Calculated properties

We ran PBEsol+D3(BJ) on Ba2Ge2As3P (space group C2) and found that its mean atomic volume is 26.2 Å^3/atom.

When Ga substituting for Sn (site 2 of 3) in MgLa2Sn8 (space group Cmmm) (1 in 24) is calculated with AM05, the density of states N(E) averaged over approximately EF ± 0.4 eV is 0.538 states/eV per atom.

When LaLu3Al4O12 (space group Im-3m) is calculated with DFT-HSE06, the mean atomic volume is 10.0 Å^3/atom.

We ran DFT-HSE06 on a (1 0 1)-oriented surface of AmOCl (space group P4/nmm) (thickness t = 10.2 Å) (remark: doubtful: it includes the strain energy of another functional's geometry) and found that its γ_surf is 0.71 J m⁻².

When neutral interstitial C (C_i) in Cs2LiCoC6N6 (space group Fm-3m) (32 atoms/cell) is calculated with DFT-HSE06 (remark: doubtful: two programs disagree under PBEsol), the largest local spin magnetic moment μ_spin is 1.466 μ_B.

When Zr3Co2Ag (space group P4/mmm) is calculated with DFT-HSE06 (remark: doubtful: the cells may be in different spin or electronic states, so their differences needn't come from the stated change), the density of states N(E) averaged over approximately EF ± 0.4 eV is 0.894 states/eV per atom.

When ZrTe3 (space group P2_1/m) is calculated with vdW-DF2, the density of states N(E) averaged over approximately EF ± 0.4 eV is 0.303 states/eV per atom.

We ran DFT-HSE06 on Cu at the Rh position (Cu_Rh) in Sc4Rh2CoZn (space group R-3m) (1 out of 8) and found that its density of states N(E) averaged over approximately EF ± 0.4 eV is 0.405 states/eV per atom.

We ran DFT (LDA) on a (11-20)-oriented surface of HfZrAsP (space group R3m) (thickness t = 5.5 Å) and found that its density of states N(E) averaged over approximately EF ± 0.2 eV is 0.510 states/eV per atom.

When Ba2AuP (space group Fm-3m) is calculated with PET-MAD-S 1.6+D3(BJ) (machine-learned potential), the formation enthalpy is -1.09 eV/atom.

We ran BEEF-vdW on Sc3Ir2Cu (space group P4/mmm) and found that its density of states N(E) averaged over approximately EF ± 0.2 eV is 0.463 states/eV per atom.

When Ta2W3 (space group R-3m) is calculated with DFT-HSE06, the density of states N(E) averaged over approximately EF ± 0.2 eV is 0.354 states/eV per atom.

When I at the Se position (I_Se) (6-fold site) in SrCaMnSe3 (space group Cmcm) (1 out of 18) is calculated with r²SCAN+rVV10 (remark: not the ground state; doubtful: it includes the strain energy of another functional's geometry), the substitution energy is 1.88 eV.

We ran r²SCAN+rVV10 on a neutral Sb vacancy (V_Sb) in Sr2LaSbO6 (space group P2_1/c) (40-atom supercell, referenced to the pure elements) and found that its ΔEf is 13.60 eV.

We ran rVV10 on a (1 1 0)-oriented surface of ZrSi2-type HfGe2 (thickness t = 14.7 Å) (remark: doubtful: it includes the strain energy of another functional's geometry) and found that its γ_surf is 1.56 J m⁻².

When a (0 1 0)-oriented surface of Ba2IrPdIn4 (space group Amm2) (thickness t = 11.3 Å) is calculated with DFT (LDA) (remark: doubtful: it includes the strain energy of another functional's geometry), the γ_surf is 1.10 J m⁻².

When Fe at the Ru position (Fe_Ru) in RuCuO4 (space group Pnc2) (1 out of 4) is calculated with r²SCAN+rVV10 (remark: doubtful: the cells may be in different spin or electronic states, so their differences needn't come from the stated change), the density of states N(E) averaged over approximately EF ± 0.4 eV is 0.381 states/eV per atom, the spin polarization near the Fermi level is 1.87 % and the net spin magnetization integrated over the cell is 0.858 μ_B.

We ran DFT-PBEsol on the (001) surface of PdAu3Sn6 (space group P21/c) (19.2 Å film) (remark: doubtful) and found that its density of states N(E) averaged over approximately EF ± 0.2 eV is 0.387 states/eV per atom.

We ran DFT (LDA) on the (10-10) surface of Hf3Au2CuAl3 (space group P-62m) (11.6 Å film) and found that its E_vac − EF is 3.83 eV.

We ran PET-OMat-S (machine-learned potential) on a neutral Ta vacancy (V_Ta) (14-fold site) in a sheet of Ta2Se (supercell of 54 atoms, under selenium-rich conditions) and found that its ΔEf is 2.35 eV.

When C at the N position (C_N) (site 8 of 8) in Ta2W5MoN8 (space group P1) (1 out of 16) is calculated with HSEsol (remark: doubtful: the cell isn't fully relaxed), the density of states N(E) averaged over approximately EF ± 0.4 eV is 0.265 states/eV per atom.

We ran rVV10 on SiSbSe3 (space group R-3) and found that its minimum optical phonon frequency ω_min at the Γ point (imaginary modes negative) is 35.87 cm^-1.

When a neutral Te vacancy in HfSbTe (space group C2/m) (30-atom cell) is calculated with DFT-r2SCAN, the average outward displacement of the defect's nearest neighbors is 0.155 Å and the displacement d_max of the most displaced host atom is 0.165 Å.

We ran DFT (LDA) on a neutral Al vacancy (V_Al) (site 2 of 2) in In3Al3B2N8 (space group Cmm2) (32 atoms/cell) and found that its calculated largest energy gap near the Fermi level is 0.748 eV and its calculated E_LUMO − E_HOMO is 0.000 eV.